Relaxed structures from a DFT study of interstitial N at the I2 stacking fault on (0001) in Re (P63/mmc)

They can include metastable forms and reference structures, such as a clean host or a free molecule. Learned potentials proposed many of the starting structures, and made any amorphous part.

A guest at one site (NRe144), relaxed in r2SCAN:
145
Lattice="8.2762 -4.7783 0 0 9.5565 0 -1.3794 -0.7964 26.7764" pbc="T T T"
Re 6.901 -2.39 0.001
Re 2.762 0.001 0.001
Re 5.521 0.002 0.001
Re 1.383 2.391 0.001
Re 6.901 2.391 0.002
Re 2.763 4.779 0.001
Re 5.521 4.78 0.002
Re 1.382 7.171 0.001
Re 6.897 -3.985 2.221
Re 2.76 -1.595 2.22
Re 5.516 -1.595 2.208
Re 1.375 0.793 2.212
Re 4.136 0.796 2.216
Re 6.896 0.795 2.215
Re -0.001 3.187 2.22
Re 2.758 3.183 2.216
Re 5.514 3.183 2.211
Re 1.377 5.574 2.208
Re 4.137 5.574 2.215
Re -0.002 7.965 2.221
Re 6.898 -2.389 4.448
Re 2.76 0.002 4.448
Re 5.521 -0.001 4.446
Re 1.383 2.389 4.448
Re 6.898 2.389 4.448
Re 2.76 4.78 4.446
Re 5.519 4.778 4.448
Re 1.38 7.168 4.448
Re 4.141 -2.388 4.461
Re 0.003 0.001 4.467
Re 4.14 2.39 4.46
Re 0.003 4.78 4.461
Re 6.888 -3.979 6.679
Re 2.757 -1.594 6.668
Re 5.514 -1.591 6.667
Re 1.385 0.799 6.686
Re 4.14 0.796 6.66
Re 6.894 0.792 6.662
Re -0.002 3.184 6.668
Re 2.76 3.186 6.66
Re 5.517 3.185 6.673
Re 1.38 5.57 6.667
Re 4.133 5.573 6.662
Re -0.001 7.954 6.679
Re 4.153 -2.396 8.905
Re 6.908 -2.375 8.906
Re 0.002 0 8.861
Re 2.77 -0.012 8.904
Re 5.52 0.002 8.917
Re 1.376 2.404 8.904
Re 4.128 2.382 8.903
Re 6.884 2.39 8.905
Re 0.003 4.794 8.905
Re 2.762 4.779 8.917
Re 5.512 4.766 8.905
Re 1.398 7.169 8.906
Re 6.824 -3.943 11.064
Re 2.795 -1.614 11.133
Re 1.45 0.837 11.061
Re 0 3.227 11.133
Re 5.479 3.163 11.13
Re -0.002 7.881 11.064
Re 5.517 -1.593 11.151
Re 4.14 0.795 11.154
Re 6.896 0.793 11.154
Re 2.759 3.187 11.154
Re 1.38 5.574 11.151
Re 4.135 5.575 11.154
N 0 0 12.267
Re 5.482 -3.165 13.402
Re 4.142 -0.797 13.381
Re 6.897 -0.796 13.384
Re 2.798 1.615 13.404
Re 5.518 1.591 13.381
Re 1.381 3.985 13.381
Re 4.137 3.982 13.381
Re 0 6.329 13.402
Re 2.76 6.37 13.384
Re 1.453 -0.836 13.47
Re 0.003 1.675 13.47
Re 6.827 3.941 13.474
Re 4.124 -2.383 15.63
Re 6.879 -2.391 15.629
Re 2.765 0.012 15.63
Re 5.515 -0.001 15.618
Re 1.393 2.388 15.63
Re 4.149 2.395 15.632
Re 6.901 2.374 15.631
Re -0.002 4.762 15.63
Re 2.757 4.776 15.618
Re 5.507 4.789 15.631
Re 1.369 7.152 15.629
Re -0.001 -0.001 15.673
Re 6.892 3.978 17.849
Re 5.52 -3.185 17.867
Re 1.389 -0.8 17.855
Re 4.144 -0.795 17.873
Re 6.897 -0.793 17.868
Re 0.002 1.602 17.855
Re 2.76 1.593 17.862
Re 5.517 1.591 17.874
Re 1.383 3.985 17.873
Re 4.137 3.981 17.874
Re 0.002 6.372 17.867
Re 2.763 6.369 17.868
Re 4.136 -2.391 20.073
Re 6.897 -2.39 20.086
Re -0.002 -0.002 20.068
Re 2.758 -0.001 20.086
Re 5.517 -0.003 20.089
Re 1.379 2.388 20.086
Re 4.137 2.388 20.074
Re 6.894 2.389 20.087
Re -0.003 4.776 20.073
Re 2.756 4.778 20.089
Re 5.517 4.775 20.087
Re 1.379 7.167 20.086
Re 5.517 -3.183 22.315
Re 1.38 -0.794 22.314
Re 4.14 -0.796 22.32
Re 6.9 -0.796 22.327
Re 0.003 1.591 22.314
Re 2.763 1.595 22.324
Re 5.519 1.594 22.319
Re 1.381 3.983 22.32
Re 4.141 3.982 22.319
Re 6.902 3.984 22.323
Re 0.002 6.369 22.315
Re 2.761 6.373 22.327
Re 4.138 -2.392 24.543
Re 6.895 -2.393 24.533
Re 2.756 -0.003 24.533
Re 5.514 -0.002 24.534
Re 1.376 2.387 24.533
Re 4.137 2.388 24.545
Re 6.894 2.387 24.534
Re -0.002 4.778 24.543
Re 2.756 4.775 24.534
Re 5.515 4.776 24.534
Re 1.376 7.167 24.533
Re -0.001 -0.001 24.551
Re 2.76 -3.184 26.768
Re -1.378 -0.796 26.76
Re 2.761 1.593 26.766
Re -1.377 3.981 26.768

A guest at one site (NRe144), relaxed in r2SCAN:
145
Lattice="8.2762 -4.7783 0 0 9.5565 0 -1.3794 -0.7964 26.7764" pbc="T T T"
Re 6.897 -3.983 2.224
Re 2.757 -1.592 2.228
Re 5.514 -1.593 2.223
Re 1.378 0.796 2.23
Re 4.137 0.796 2.23
Re 6.895 0.795 2.223
Re 0 3.184 2.228
Re 2.758 3.184 2.23
Re 5.514 3.184 2.228
Re 1.377 5.572 2.223
Re 4.136 5.574 2.223
Re -0.001 7.964 2.224
Re 4.141 -2.393 4.436
Re 6.894 -2.385 4.434
Re 0.008 0.005 4.443
Re 2.761 -0.001 4.439
Re 5.514 0.005 4.44
Re 1.38 2.391 4.439
Re 4.141 2.391 4.442
Re 6.904 2.393 4.434
Re -0.002 4.783 4.436
Re 2.761 4.773 4.44
Re 5.524 4.782 4.434
Re 1.381 7.163 4.434
Re 6.893 -3.98 6.681
Re 2.758 -1.598 6.675
Re 5.516 -1.598 6.681
Re 1.369 0.79 6.71
Re 4.145 0.79 6.709
Re 6.898 0.799 6.681
Re -0.005 3.188 6.675
Re 2.757 3.195 6.709
Re 5.52 3.187 6.673
Re 1.374 5.576 6.681
Re 4.14 5.574 6.681
Re 0 7.959 6.681
Re 4.139 -2.399 8.897
Re 6.888 -2.382 8.897
Re 2.759 -0.106 8.859
Re -0.021 -0.012 8.885
Re 5.541 -0.012 8.885
Re 1.288 2.442 8.859
Re 4.232 2.443 8.856
Re 6.909 2.396 8.897
Re -0.008 4.785 8.897
Re 2.76 4.805 8.885
Re 5.53 4.785 8.897
Re 1.381 7.156 8.897
N 2.76 1.593 10.058
Re 6.892 -3.979 11.157
Re 2.758 -1.631 11.17
Re 5.515 -1.596 11.157
Re 1.304 0.753 11.194
Re 4.212 0.754 11.196
Re 6.898 0.798 11.157
Re -0.034 3.204 11.17
Re 5.55 3.204 11.172
Re 2.759 3.271 11.196
Re 1.375 5.574 11.157
Re 4.141 5.575 11.157
Re 0 7.959 11.157
Re 5.517 -3.185 13.371
Re 1.379 -0.805 13.384
Re 4.136 -0.804 13.384
Re 6.889 -0.792 13.38
Re -0.007 1.597 13.384
Re 2.76 1.594 13.441
Re 5.526 1.599 13.386
Re 1.371 3.984 13.384
Re 4.148 3.986 13.386
Re 6.906 3.987 13.38
Re 0 6.37 13.371
Re 2.759 6.362 13.38
Re 4.136 -2.392 15.639
Re 6.893 -2.391 15.638
Re 0.002 0.001 15.631
Re 2.756 -0.003 15.631
Re 5.511 0 15.629
Re 1.375 2.389 15.631
Re 4.139 2.389 15.631
Re 6.896 2.388 15.638
Re -0.004 4.778 15.639
Re 2.756 4.773 15.629
Re 5.516 4.778 15.638
Re 1.376 7.165 15.638
Re 6.899 -0.796 17.84
Re 2.76 1.594 17.844
Re 6.896 3.982 17.841
Re 2.76 6.373 17.84
Re 5.519 -3.184 17.851
Re 1.379 -0.796 17.854
Re 4.141 -0.795 17.853
Re 0 1.592 17.854
Re 5.52 1.593 17.855
Re 1.382 3.984 17.853
Re 4.14 3.984 17.855
Re 0.002 6.371 17.851
Re 4.135 -2.392 20.085
Re 6.894 -2.388 20.086
Re -0.001 0 20.084
Re 2.757 0.001 20.081
Re 5.514 0 20.084
Re 1.379 2.388 20.081
Re 4.136 2.388 20.08
Re 6.897 2.391 20.087
Re -0.004 4.777 20.085
Re 2.757 4.776 20.084
Re 5.519 4.777 20.087
Re 1.379 7.164 20.086
Re 5.52 -3.184 22.303
Re 1.382 -0.795 22.303
Re 4.14 -0.795 22.304
Re 6.899 -0.794 22.31
Re 0.002 1.594 22.303
Re 2.761 1.594 22.314
Re 5.52 1.595 22.304
Re 1.382 3.983 22.304
Re 4.142 3.983 22.304
Re 6.9 3.984 22.311
Re 0.003 6.372 22.303
Re 2.762 6.371 22.31
Re 4.136 -2.39 24.543
Re 6.894 -2.392 24.543
Re 0 0 24.544
Re 2.756 -0.001 24.543
Re 5.514 -0.001 24.542
Re 1.377 2.387 24.543
Re 4.136 2.388 24.542
Re 6.894 2.387 24.544
Re -0.002 4.777 24.543
Re 2.756 4.775 24.542
Re 5.515 4.777 24.544
Re 1.376 7.167 24.543
Re 2.761 -3.184 26.757
Re 5.521 -3.182 26.762
Re -1.376 -0.794 26.756
Re 1.382 -0.794 26.762
Re 4.141 -0.794 26.761
Re 0.003 1.594 26.762
Re 2.762 1.595 26.757
Re 5.521 1.596 26.763
Re -1.377 3.984 26.757
Re 1.382 3.983 26.761
Re 4.143 3.984 26.763
Re 0.004 6.372 26.762

A guest at one site (NRe144), relaxed in r2SCAN:
145
Lattice="8.2762 -4.7783 0 0 9.5565 0 -1.3794 -0.7964 26.7764" pbc="T T T"
Re 6.891 -3.985 2.221
Re 2.756 -1.589 2.228
Re 5.517 -1.597 2.221
Re 1.375 0.794 2.232
Re 4.139 0.793 2.233
Re 6.898 0.793 2.222
Re 0.002 3.181 2.228
Re 2.756 3.188 2.233
Re 5.511 3.182 2.227
Re 1.376 5.576 2.221
Re 4.136 5.577 2.222
Re -0.006 7.96 2.221
Re 4.145 -2.39 4.445
Re 6.895 -2.391 4.444
Re -0.005 -0.003 4.436
Re 5.528 -0.004 4.436
Re 6.903 2.388 4.445
Re 0.003 4.785 4.445
Re 2.761 4.789 4.436
Re 5.519 4.784 4.445
Re 1.377 7.167 4.444
Re 2.761 -0.011 4.451
Re 1.371 2.396 4.451
Re 4.151 2.396 4.451
Re 6.881 -3.988 6.692
Re 2.758 -1.605 6.676
Re 5.529 -1.602 6.693
Re 1.287 0.743 6.671
Re 4.229 0.743 6.67
Re 6.912 0.79 6.691
Re -0.011 3.191 6.676
Re 5.528 3.192 6.676
Re 2.758 3.291 6.67
Re 1.377 5.59 6.693
Re 4.14 5.591 6.691
Re -0.013 7.953 6.692
N 2.76 1.593 7.812
Re 4.141 -2.401 8.911
Re 6.887 -2.382 8.912
Re 2.761 -0.116 8.924
Re -0.013 -0.008 8.922
Re 5.535 -0.008 8.923
Re 1.28 2.448 8.924
Re 4.242 2.449 8.923
Re 6.912 2.396 8.912
Re -0.009 4.786 8.911
Re 2.761 4.797 8.923
Re 5.531 4.788 8.912
Re 1.381 7.155 8.912
Re 6.896 -3.983 11.164
Re 2.757 -1.603 11.175
Re 5.517 -1.592 11.163
Re 1.375 0.794 11.158
Re 4.143 0.794 11.159
Re 6.896 0.796 11.164
Re -0.01 3.189 11.175
Re 2.759 3.191 11.159
Re 5.525 3.19 11.176
Re 1.379 5.574 11.163
Re 4.138 5.574 11.164
Re -0.001 7.963 11.164
Re 5.518 -3.185 13.384
Re 1.375 -0.794 13.381
Re 4.141 -0.794 13.381
Re 6.896 -0.796 13.388
Re 0 1.588 13.381
Re 2.759 1.593 13.375
Re 5.518 1.59 13.382
Re 1.383 3.983 13.381
Re 4.135 3.984 13.382
Re 6.897 3.982 13.389
Re 0.001 6.371 13.384
Re 2.759 6.371 13.388
Re 4.137 -2.39 15.634
Re 6.895 -2.391 15.634
Re -0.002 -0.001 15.636
Re 2.757 -0.001 15.631
Re 5.515 0 15.636
Re 1.378 2.388 15.631
Re 4.135 2.387 15.63
Re 6.895 2.387 15.635
Re -0.001 4.778 15.634
Re 2.757 4.777 15.636
Re 5.515 4.777 15.635
Re 1.377 7.167 15.634
Re 5.518 -3.184 17.848
Re 1.381 -0.795 17.846
Re 4.139 -0.795 17.846
Re 6.899 -0.796 17.845
Re 0.002 1.594 17.846
Re 2.761 1.594 17.843
Re 5.519 1.594 17.848
Re 1.381 3.981 17.846
Re 4.14 3.982 17.848
Re 6.898 3.982 17.846
Re 0.002 6.371 17.848
Re 2.76 6.372 17.845
Re 4.136 -2.391 20.084
Re 6.895 -2.391 20.085
Re -0.002 -0.001 20.084
Re 2.757 0 20.084
Re 5.515 -0.002 20.084
Re 1.378 2.388 20.084
Re 4.135 2.388 20.084
Re 6.895 2.388 20.085
Re -0.002 4.777 20.084
Re 2.756 4.777 20.084
Re 5.516 4.778 20.085
Re 1.377 7.167 20.085
Re 5.52 -3.184 22.306
Re 1.382 -0.795 22.305
Re 4.14 -0.795 22.306
Re 6.899 -0.795 22.306
Re 0.003 1.594 22.305
Re 2.76 1.594 22.306
Re 5.519 1.595 22.306
Re 1.382 3.983 22.306
Re 4.141 3.982 22.306
Re 6.9 3.983 22.308
Re 0.002 6.373 22.306
Re 2.761 6.372 22.306
Re 4.135 -2.391 24.543
Re 6.894 -2.391 24.542
Re -0.004 -0.002 24.546
Re 2.755 -0.001 24.546
Re 5.515 -0.003 24.543
Re 1.377 2.387 24.546
Re 4.134 2.387 24.543
Re 6.892 2.387 24.543
Re -0.003 4.777 24.543
Re 2.755 4.777 24.543
Re 5.513 4.776 24.543
Re 1.376 7.166 24.542
Re 2.761 -3.183 26.762
Re 5.52 -3.183 26.763
Re -1.376 -0.795 26.765
Re 1.382 -0.795 26.767
Re 4.14 -0.794 26.765
Re 0.002 1.594 26.767
Re 2.761 1.594 26.767
Re 5.519 1.594 26.763
Re -1.377 3.983 26.762
Re 1.382 3.982 26.765
Re 4.14 3.983 26.763
Re 0.003 6.372 26.763

A guest at one site (NRe144), relaxed in r2SCAN:
145
Lattice="8.2762 -4.7783 0 0 9.5565 0 -1.3794 -0.7964 26.7764" pbc="T T T"
Re 2.761 -0.104 0.013
Re 5.533 -0.007 0.009
Re 1.291 2.443 0.013
Re 4.232 2.443 0.012
Re 2.761 4.795 0.009
Re 8.265 4.772 0.008
Re 6.892 -3.98 2.232
Re 2.757 -1.605 2.246
Re 5.515 -1.598 2.233
Re 1.365 0.788 2.225
Re 4.147 0.788 2.223
Re 6.897 0.799 2.232
Re -0.012 3.191 2.246
Re 2.756 3.197 2.223
Re 5.524 3.189 2.245
Re 1.374 5.575 2.233
Re 4.14 5.574 2.232
Re -0.001 7.958 2.232
Re 4.142 -2.391 4.463
Re 6.896 -2.386 4.464
Re 0.008 0.005 4.455
Re 2.761 -0.002 4.454
Re 5.515 0.005 4.456
Re 1.379 2.392 4.454
Re 4.141 2.391 4.454
Re 6.902 2.393 4.463
Re 0 4.783 4.463
Re 2.761 4.774 4.456
Re 5.523 4.781 4.463
Re 1.381 7.165 4.464
Re 6.896 -3.982 6.695
Re 2.758 -1.592 6.691
Re 5.515 -1.593 6.696
Re 1.378 0.796 6.689
Re 4.137 0.796 6.689
Re 6.895 0.796 6.695
Re 0 3.184 6.691
Re 2.758 3.185 6.689
Re 5.516 3.185 6.69
Re 1.378 5.573 6.696
Re 4.137 5.574 6.695
Re 0 7.964 6.695
Re 4.14 -2.388 8.911
Re 6.899 -2.387 8.909
Re 0.002 0.001 8.911
Re 2.76 0.001 8.907
Re 5.519 0.001 8.911
Re 1.381 2.39 8.907
Re 4.141 2.391 8.907
Re 6.899 2.391 8.909
Re 0.002 4.779 8.911
Re 2.761 4.779 8.911
Re 5.52 4.779 8.909
Re 1.382 7.168 8.909
Re 6.896 -3.982 11.157
Re 2.758 -1.592 11.158
Re 5.517 -1.593 11.158
Re 1.379 0.796 11.158
Re 4.137 0.797 11.158
Re 6.895 0.796 11.157
Re 0 3.184 11.158
Re 2.759 3.185 11.158
Re 5.517 3.186 11.158
Re 1.379 5.574 11.158
Re 4.137 5.574 11.157
Re -0.001 7.963 11.157
Re 5.518 -3.185 13.376
Re 1.378 -0.796 13.375
Re 4.137 -0.795 13.375
Re 6.896 -0.797 13.375
Re 0 1.592 13.375
Re 2.759 1.593 13.375
Re 5.517 1.593 13.376
Re 1.38 3.981 13.375
Re 4.138 3.982 13.376
Re 6.896 3.982 13.375
Re 0.001 6.372 13.376
Re 2.758 6.371 13.375
Re 4.136 -2.39 15.622
Re 6.895 -2.391 15.622
Re -0.004 -0.002 15.626
Re 2.756 -0.001 15.626
Re 5.515 -0.002 15.624
Re 1.377 2.388 15.626
Re 4.135 2.388 15.622
Re 6.893 2.388 15.624
Re -0.002 4.777 15.622
Re 2.755 4.777 15.624
Re 5.514 4.776 15.624
Re 1.377 7.166 15.622
Re 5.518 -3.185 17.838
Re 1.38 -0.796 17.844
Re 4.138 -0.796 17.842
Re 6.898 -0.797 17.837
Re 0 1.593 17.844
Re 2.759 1.593 17.844
Re 5.517 1.593 17.838
Re 1.38 3.981 17.842
Re 4.138 3.982 17.838
Re 6.898 3.983 17.843
Re 0.001 6.372 17.838
Re 2.759 6.372 17.837
Re 4.137 -2.394 20.07
Re 6.899 -2.394 20.077
Re -0.004 -0.002 20.079
Re 2.759 -0.003 20.079
Re 5.518 -0.003 20.069
Re 1.377 2.391 20.079
Re 4.13 2.384 20.078
Re 6.89 2.386 20.07
Re -0.004 4.78 20.07
Re 2.756 4.78 20.069
Re 5.511 4.775 20.07
Re 1.376 7.172 20.077
Re 5.516 -3.188 22.301
Re 1.381 -0.808 22.31
Re 4.149 -0.802 22.287
Re 6.899 -0.792 22.3
Re -0.009 1.601 22.31
Re 2.772 1.601 22.308
Re 5.522 1.59 22.301
Re 1.38 3.994 22.287
Re 4.138 3.987 22.301
Re 6.89 3.978 22.288
Re -0.003 6.371 22.301
Re 2.764 6.371 22.3
Re 4.146 -2.4 24.538
Re 6.88 -2.383 24.524
Re -0.094 -0.054 24.521
Re 2.847 -0.054 24.521
Re 5.53 -0.007 24.539
Re 4.148 2.395 24.525
Re 6.882 2.378 24.539
Re 1.376 2.493 24.521
Re -0.005 4.791 24.538
Re 2.758 4.792 24.539
Re 5.5 4.771 24.539
Re 1.377 7.15 24.524
N 1.379 0.796 25.655
Re 5.505 -3.178 26.771
Re 6.888 -0.786 26.771
Re 5.534 1.599 26.771
Re 4.152 3.993 26.771
Re 0 6.357 26.771
Re 2.763 6.358 26.771
